{"formula": "YRh2In", "sg": "#225", "xc": "r2SCAN meta-GGA", "C11 [GPa]": 209, "C12 [GPa]": 108, "C44 [GPa]": 65.9}
{"formula": "Mg3Au2Al", "sg": "Immm", "xc": "r2SCAN meta-GGA", "C11 [GPa]": 88.1, "C12 [GPa]": 64.0, "C13 [GPa]": 60.1, "C22 [GPa]": 95.9, "C23 [GPa]": 47.2, "C33 [GPa]": 150}
{"formula": "C13H13NO2", "sg": "P21", "xc": "r²SCAN+rVV10", "C44 [GPa]": 5.1, "C55 [GPa]": 7.7, "C66 [GPa]": 6.0, "C15 [GPa]": -5.0, "C25 [GPa]": 0.3, "C35 [GPa]": -4.6}
{"formula": "Y2MgZn2", "sg": "P4/mbm", "xc": "r2SCAN meta-GGA", "C11 [GPa]": 94.5, "C12 [GPa]": 38.7, "C13 [GPa]": 51.8, "C33 [GPa]": 75.2, "C44 [GPa]": 50.9, "C66 [GPa]": 35.6}
{"formula": "C12H26N6O8", "sg": "P-1", "xc": "r²SCAN+rVV10", "C45 [GPa]": -10.0, "C46 [GPa]": 4.9, "C56 [GPa]": 1.6}
{"formula": "Y6Mg23Rh", "sg": "Fm-3m", "xc": "r2SCAN meta-GGA", "C11 [GPa]": 55.8, "C12 [GPa]": 36.9, "C44 [GPa]": 33.8}
{"formula": "YZr5N6", "sg": "#12", "xc": "r2SCAN meta-GGA", "C46 [GPa]": 32.8}
{"formula": "half-Heusler LiZnAs", "xc": "r2SCAN meta-GGA", "C11 [GPa]": 115, "C12 [GPa]": 34.1, "C44 [GPa]": 51.7}
{"formula": "C28H28CuN14", "sg": "#2", "xc": "r²SCAN+rVV10", "C24 [GPa]": 1.8, "C25 [GPa]": -0.2, "C26 [GPa]": -1.4, "C34 [GPa]": -3.6, "C35 [GPa]": 8.2, "C36 [GPa]": -3.2}
{"formula": "NaFeP2O7-II", "xc": "r²SCAN+U", "C46 [GPa]": -6.4}
{"formula": "C12H12FNO3", "sg": "#2", "xc": "r²SCAN+rVV10", "C11 [GPa]": 29.8, "C12 [GPa]": 5.4, "C13 [GPa]": 8.5, "C22 [GPa]": 14.8, "C23 [GPa]": 13.5, "C33 [GPa]": 25.6}
{"formula": "Sc6PS5", "sg": "C2/m", "xc": "r2SCAN meta-GGA", "C44 [GPa]": 82.5, "C55 [GPa]": 80.5, "C66 [GPa]": 62.5, "C15 [GPa]": -25.4, "C25 [GPa]": 25.6, "C35 [GPa]": 0.2}
{"formula": "Pt2B", "sg": "#58", "xc": "r2SCAN meta-GGA", "C44 [GPa]": 50.3, "C55 [GPa]": 68.1, "C66 [GPa]": 126}
{"formula": "Rb2Sc2PaS6", "sg": "#12", "xc": "r²SCAN+rVV10", "C44 [GPa]": 19.0, "C55 [GPa]": 17.0, "C66 [GPa]": 31.7, "C15 [GPa]": -6.4, "C25 [GPa]": 8.3, "C35 [GPa]": 0.8}
{"formula": "Ca3Cu2Ge3", "sg": "#63", "xc": "r2SCAN meta-GGA", "C11 [GPa]": 138, "C12 [GPa]": 37.9, "C13 [GPa]": 35.9, "C22 [GPa]": 111, "C23 [GPa]": 35.0, "C33 [GPa]": 117}
{"formula": "Y2Rh2Ga", "sg": "#71", "xc": "r2SCAN meta-GGA", "C44 [GPa]": 14.6, "C55 [GPa]": 28.2, "C66 [GPa]": 51.3}